Computed values

At the HSE level, ordered Ge0.5Si0.5O2 in Cc (remark: doubtful: it includes the strain energy of another functional's geometry) shows an E_rel (reference: Cm ordering, 75% unlike pairs) of -3.678 meV atom⁻¹.